Ni diffusion in bulk Cu by r2SCAN (remark: this method missed its lab check) → Arrhenius activation energy for diffusion, including any point-defect formation term 2.28 eV
diffusion of Cl along the Σ9 (221)[1-10] symmetric tilt grain boundary of fcc Rh by PBEsol (remark: the same calculation in r2SCAN missed its lab check) → [1-10] diffusion activation energy, migration plus any defect formation 1.13 eV, [11-4] diffusion activation energy, migration plus any defect formation 2.17 eV, change in diffusion activation energy from bulk to boundary (direction of lowest activation energy) -2.05 eV, Q_gb − Q_v + E_seg (minimum over directions, E_seg < 0 for segregation) -3.25 eV
W diffusion along the (10-13)[1-210] symmetric tilt grain boundary in hcp Ru by r2SCAN (remark: this method missed its lab check) → [1-210] diffusion activation energy, migration plus any defect formation 3.29 eV, [30-3-2] diffusion activation energy, migration plus any defect formation 5.00 eV, change in diffusion activation energy from bulk to boundary (direction of lowest activation energy) -1.98 eV, Q_gb − Q_v + E_seg (minimum over directions, E_seg < 0 for segregation) -2.26 eV